First-principles data

Crystal	Space group	Case	Theory	Remark	Result
isolated Si atom on unsupported monolayer WS2 (1H phase) with one upper-surface S vacancy	-	-	r2SCAN+rVV10	r2SCAN+rVV10 missed the one such barrier measured; bonds of the sheet break open	energy relative to the free atom (at the transition state for passing through) 0.67 eV; energy relative to an adatom on the pristine sheet (at the transition state for passing through) 2.00 eV
aluminum-doped tetragonal ZrO2 (space group P42/nmc) with Al on 12.5% of its cation sites and compensating vacancies on 3.12% of its O sites	-	epitaxial constraint: polar phase (001), biaxial strain +2%, orientation of lowest energy for this phase, 1 SQS, Zr28Al4O62	GGA-PBEsol	not checked against measurements; the tetragonal cell is distorted, and is tetragonal only on average	shortest edge of the pseudocubic cell 5.028 Å; middle edge of the pseudocubic cell 5.109 Å; longest edge of the pseudocubic cell 5.366 Å
amorphous In-Ga-Zn oxide (In:Ga:Zn = 3:2:1)	-	In atom (bonded to 6 O; 3.87 Å from the defect) at interstitial H (charge -1; as a hydroxyl; nearest metals Ga at 2.4 Å, In at 2.8 Å, In at 3.0 Å, In at 3.2 Å and Ga at 3.2 Å)	r²SCAN	not checked against measurements; a learned potential made the glass; it may ionize in a larger cell; metals trap two of the electrons, and in HSE06 such forms are almost never as stable as charge +1; includes a lasting rearrangement of the glass; without the cell's charged background, about 0.2 eV higher per unit of positive charge; with the core hole its sign may differ	initial-state In 1s binding-energy shift (relative to its element's mean in the defect-free film) 0.00 eV; initial-state In 1s binding-energy shift (relative to the same atom without the defect) 0.02 eV
sapphire (alumina)	-	platinum-for-aluminum substitution, total magnetization (μB): 2 for q = -1, 1 for q = -2	r²SCAN	one charge is never the lowest (negative U)	mass-weighted displacement ΔQ between the charge states (-1/-2) 8.78 amu^½ Å; largest displacement of an atom between the charge states (-1/-2) 0.60 Å
reconstructed alpha-cristobalite SiO2(101) slab with NH2, 2.5 HCl per nm² adsorbed	-	A = 1.63 nm² per surface cell	r2SCAN+rVV10	from a provisional projection; the surface is metastable, as it has a lower form	mean H-N ICOHP (added H bonded to 1 N) -8.34 eV; mean H-N bond order ICOBI (added H bonded to 1 N) 0.78
amorphous oxide of In and Zn in the atomic ratio 1:2	-	O atom (bonded to 1 In and 2 Zn; 2.87 Å from the defect) at an O vacancy with one H 2.9 Å away (charge -1; as H on metal; the missing O was bonded to 1 In and 3 Zn; the metals nearest to the vacant site are Zn at 1.5 Å, Zn at 1.6 Å, Zn at 1.9 Å, In at 2.7 Å and In at 2.9 Å)	r²SCAN	not checked against measurements; a learned potential made the glass; metals trap two of the electrons, and in HSE06 such forms are almost never as stable as charge +1; without the cell's charged background, about 0.2 eV higher per unit of positive charge; with the core hole its sign may differ	initial-state O 1s binding-energy shift (relative to its element's mean in the defect-free film) -0.19 eV; initial-state O 1s binding-energy shift (relative to the same atom without the defect) 0.17 eV
OsSi	Pm-3m	free-standing 0.44 nm diameter [111] nanowire, 6 atoms per repeat, as Os3Si3	r²SCAN	not checked against measurements; magnetic here, unlike the bulk, perhaps spuriously	excess energy over the bulk crystal (0 K) 1.904 eV/atom; excess energy per nominal surface area (0 K) 2.62 J/m²
gas-phase ligand exchange via proton transfer ReF6 + (CH3)2NNH2 → Re(CH3N(CH3)NH)F5 + HF	-	-	PBE0-D3(BJ)//ωB97X-D3(BJ)	the same calculation in ωB97M-V missed its lab check on activation energies; strong spin-orbit coupling is left out	activation enthalpy at 298 K (from separated reactants, doublet path) -24.6 kJ/mol
MgZnSe2	P-4m2	Er on Zn's site, an ordered alloy	DD-RSH-CAM	the carriers may be the host's own; this method missed its lab check; 4f levels left out	transition level above valence band (+1/-1) 3.60 eV; transition level below conduction band (+1/-1) 0.15 eV
GaN(10-10) with 1 ML NH2 atop surface Ga and 1 ML H atop surface N (one per site)	-	band of the rock of NH2 bonded to Ga (4 modes per cell) at the reacting site before the step N-H* + HfCl4 → N-HfCl3* + HCl, A_cell = 1.0 nm²	GGA-PBEsol	-	harmonic wavenumber (intensity-weighted mean) 840 cm-1
monoclinic HfO2	P21/c	Ba on Hf's site next to interstitial H, net spin 1 μB at charge -2 and 0 μB at charge -3	HSE	one charge is never the lowest (negative U); the host also self-traps holes; from an extrapolated curve; such barriers missed their lab check, and real ones can be far lower	classical capture barrier from the configuration-coordinate curves (hole capture at charge -3) 0.43 eV
gaseous AlI	-	name: aluminium monoiodide	G0W0@ωB97X-D3(BJ)//ωB97X-D3(BJ)	not checked against measurements	binding energy of occupied level 2 (counted from the highest, with levels of like energy grouped) 10.0 eV; binding energy of occupied level 3 (counted from the highest, with levels of like energy grouped) 12.7 eV; binding energy of occupied level 4 (counted from the highest, with levels of like energy grouped) 20.8 eV
C (carbon)	Fd-3m	substitutional osmium, charge -1, spin 1/2, about C3v symmetry, nucleus: Os with 12 C at 1.82 to 2.59 Å, part of the defect and with the most spin	HSE	-	net spin on the atom (in its Voronoi cell) 0.288 electrons; net s spin on the atom (in its PAW sphere) 0.021 electrons; net p spin on the atom (in its PAW sphere) 0.032 electrons; net d spin on the atom (in its PAW sphere) 0.197 electrons; net f spin on the atom (in its PAW sphere) 0.001 electrons
amorphous multicomponent oxide with In, Ga and Zn cations in a mole ratio of 1:3:6	-	O atom (bonded to 1 Ga and 3 Zn; 2.94 Å from the defect) at an O vacancy holding two H (charge 0; as two H on metals; the missing O was bonded to 4 Zn; nearest metals Zn at 1.8 Å, Zn at 2.1 Å, Zn at 2.4 Å, Zn at 2.8 Å and Ga at 3.4 Å)	HSE06 on r2SCAN geometries	such values missed their lab check; a learned potential made the glass; the sign means little, as η is near 1	quadrupole coupling C_Q of ¹⁷O -2.18 MHz
amorphous oxide of Ga and Zn in the atomic ratio 5:1	-	O atom (bonded to 3 Ga; 2.60 Å from the defect) at an O vacancy holding one H (charge +1; as H on metal; the missing O was bonded to 3 Ga; nearest metals Ga at 1.6 Å, Ga at 2.0 Å, Ga at 3.0 Å, Ga at 3.1 Å and Zn at 3.3 Å)	r²SCAN	not checked against measurements; a learned potential made the glass; includes a lasting rearrangement of the glass; without the cell's charged background, about 0.2 eV higher per unit of positive charge; with the core hole its sign may differ	initial-state O 1s binding-energy shift (relative to its element's mean in the defect-free film) 0.47 eV; initial-state O 1s binding-energy shift (relative to the same atom without the defect) 0.19 eV
Mo	Im-3m	cleavage through a sheet of Ta on Mo sites in the (100) plane, 2.52 Ta per nm² or 1 per 4 primitive cells of the plane, neutral cell, cut between atomic planes 1.58 Å apart	r²SCAN	may be of another magnetic state; r2SCAN probably overstates the clean faces' magnetism	rigid separation energy (at a rigid opening of 0.25 Å) 0.438 J/m²; rigid separation energy (at a rigid opening of 0.45 Å) 1.185 J/m²; rigid separation energy (at a rigid opening of 0.61 Å) 1.870 J/m²; rigid separation energy (at a rigid opening of 0.65 Å) 2.043 J/m²; rigid separation energy (at a rigid opening of 0.9 Å) 3.099 J/m²; rigid separation energy (at a rigid opening of 1.4 Å) 4.830 J/m²
HfZrO4 (HZO)	Pc	silver-for-hafnium substitution, ferroelectric orthorhombic phase with alternating (001) planes of Hf and Zr, q = -1	r²SCAN	such values missed their lab check, which had only other elements	initial-state Zr 3d binding-energy shift from the perfect crystal (one atom 3.3 Å from the defect's centre) -0.24 eV; initial-state Zr 3d binding-energy shift from the perfect crystal (one atom 3.4 Å from the defect's centre) -0.08 eV; initial-state Zr 3d binding-energy shift from the perfect crystal (one atom 3.5 Å from the defect's centre) -0.09 eV; initial-state Hf 4f binding-energy shift from the perfect crystal (one atom 3.6 Å from the defect's centre) -0.24 eV; initial-state Zr 3d binding-energy shift from the perfect crystal (one atom 3.6 Å from the defect's centre, the lower in value of 2 sorts there) -0.40 eV; initial-state Zr 3d binding-energy shift from the perfect crystal (one atom 3.6 Å from the defect's centre, the higher in value of 2 sorts there) -0.31 eV
wurtzite aluminum nitride	-	defect pair of a zirconium-for-aluminum substitution and an oxygen-for-nitrogen substitution, charge +1, spin 1/2, about Cs symmetry, nucleus: Al with 4 N at 1.88 to 1.90 Å, 3.28 Å from the atom with the most spin, mean of 2 alike	r2SCAN on HSE06 geometries	-	quadrupole coupling eQVzz/h of ²⁷Al -1.30 MHz; net spin on the atom (in its Voronoi cell) 0.007 electrons
p(2×2) asymmetric-dimer reconstruction of clean Si(100)	-	C atom (in CH3; bonded to 3 H, and to Si of the surface) of reacted Pt(MeCp)Me3 (split into C8H13Pt (on Si) and CH3 (on Si)), adsorbed at a surface density of 0.85 × 10¹⁴ per cm²	HSE06 ΔSCF on r2SCAN+rVV10 geometries	not checked against measurements; other products may be lower	core-level C 1s binding-energy shift (relative to C bonded to 3 H and Pt in gaseous Pt(MeCp)Me3) -0.20 eV
Al(CH3)3(a) → Al(CH3)2(a) + CH3(a) on Al-terminated Al3Ti(110) with 3.6 adsorbed N(CH3)2 per nm²	-	lateral cell area: 1.4 nm²	harmonic transition-state theory on optB88-vdW//rev-vdW-DF2	the same calculation in rev-vdW-DF2 missed its lab check on clean surfaces' barriers; an adsorbed state may be short-lived; it may split as it lands; the layer rearranges into a higher form than its reference, and a lower one may exist; the barrier may be far too high, as the top wasn't joined to the reactant; no saddle, as the path falls straight to the products; further bonds break past the saddle	log10 of the forward rate constant in s⁻¹ (200 °C) -1.1; log10 of the forward rate constant in s⁻¹ (300 °C) 0.9; log10 of the forward rate constant in s⁻¹ (400 °C) 2.2
amorphous oxide of Ga and Zn in the atomic ratio 2:1	-	O atom (bonded to 2 Ga and 1 Zn at 1.83 to 2.11 Å), no defects, quench #7	HSE06 on r2SCAN geometries	such values missed their lab check; a learned potential made the glass	quadrupole coupling C_Q of ¹⁷O -5.77 MHz
the reaction CO2* → CO* + O* on Al-terminated RuAl(100) precovered with 11.2 CO per nm²	-	1.07 nm² cell	RPBE//rev-vdW-DF2	not checked against measurements; an adsorbed state may be short-lived; the layer rearranges into a higher form than its reference, and a lower one may exist	reaction energy (each species adsorbed separately) 1.48 eV
fluorinated β-Ga2O3(010), with 11.6 F per nm²	-	ligand transfer F* + TiCl4 → Cl* + TiFCl3, which hands Cl to a top Ga atom (originally bonded to 3 F and 2 O; already with 1 Cl in place of as many F), 1.37 nm² cell	r2SCAN+rVV10	not checked against measurements; the surface is metastable, as it has a lower form	energy of the most strongly bound state found (relative to the separated reactants) -2.03 eV
INT1 on the aqueous pathway for F⁻ scission of the Si–Si bond of the silicon model cluster SiH(SiH3)2–SiH3	-	4 further explicit waters, etchant at 1 mol/L, associative path; at this point: adduct	B3LYP-D4/C-PCM	-	Si-Si distance (bond to the leaving group) 2.455 Å; Si-F distance (new bond) 1.988 Å; angle between the new bond and the bond to the leaving group 176 degrees
IrO2 (iridium oxide)	P42/mnm	vacancy-mediated tantalum diffusion, Ir-site substitutional–vacancy pair, vacancy also on the Ir site	optB86b-vdW on r2SCAN geometries	not checked against measurements	solute-vacancy binding energy (positive if they attract) 1.05 eV
the gas-phase dissociative ionization e⁻ + YCl2(NMe2) → YCl2⁺ + NMe2 + 2 e⁻	-	-	B2GP-PLYP-D3(BJ)//ωB97X-D3(BJ)	not checked against measurements	thermochemical threshold energy at 0 K 10.42 eV
CH3 adsorbed on Al/Ni-terminated NiAl(110) precovered with 3.7 (Cp) per nm²	-	1.64 nm² cell	rev-vdW-DF2	this method missed its lab check on clean surfaces	adsorption energy (negative if bound) -1.72 eV
gaseous SeMePh	-	name: methyl(phenyl)selenium	r2SCAN-D4//ωB97X-D3(BJ)	not checked against measurements	vertical ionization energy 7.58 eV; adiabatic ionization energy 7.52 eV
amorphous oxide of In and Ga in the atomic ratio 1:2	-	O atom (bonded to 1 In and 2 Ga; 3.26 Å from the defect) at an O vacancy (charge 0; the missing O was bonded to 2 In and 1 Ga; nearest metals Ga at 1.6 Å, In at 1.7 Å, In at 2.7 Å, In at 2.9 Å and Ga at 3.4 Å)	LAK on r2SCAN geometries	such values missed their lab check; a learned potential made the glass	quadrupole coupling C_Q of ¹⁷O 5.87 MHz
reaction Rh(acac)(cod)* → Rh(cyclo[CH2CH2CHCHCH2CHCHCH])(acac)* + H* on Rh(211) precovered with 4.5 Si per nm²	-	1.78 nm² cell, acac: acetylacetonate, cod: 1,5-cyclooctadiene	harmonic transition-state theory on optB88-vdW//rev-vdW-DF2	the same calculation in rev-vdW-DF2 missed its lab check on clean surfaces' barriers; may be too fast, as any rise to the separated fragments isn't counted	log10 of the forward rate constant in s⁻¹ (200 °C) 3.1; log10 of the forward rate constant in s⁻¹ (300 °C) 4.8; log10 of the forward rate constant in s⁻¹ (400 °C) 6.0; log10 of the reaction probability per collision from the gas (300 °C) 0.0
cubic yttrium oxide	-	diffusion of interstitial palladium, path: the lowest for long-range travel, charge 0	r²SCAN	a rival form or path lies close; not checked against measurements	migration volume (positive if pressure raises the barrier) -3.9 Å³; slope of the migration barrier with tensile biaxial strain in the (001) plane (minimum over orientations) 24 meV/%; slope of the migration barrier with tensile biaxial strain in the (001) plane (maximum over orientations) 55 meV/%; slope of the migration barrier with tensile strain under uniaxial stress along [110] (minimum over orientations) -11 meV/%; slope of the migration barrier with tensile strain under uniaxial stress along [110] (maximum over orientations) 36 meV/%
reaction Co(CH3CH(CH3)NCHCNCH(CH3)CH3)* → Co* + CH3CH(CH3)NCHCNCH(CH3)CH3* on Co/Si-terminated CoSi(100) precovered with 12.8 Si per nm²	-	lateral cell area: 1.56 nm²	rev-vdW-DF2	this method missed its lab check on clean surfaces' barriers; the surface itself rearranges; the layer rearranges into a higher form than its reference, and a lower one may exist; the path may rise further; only an estimate, as no saddle converged	reverse activation barrier from the separately adsorbed products 1.23 eV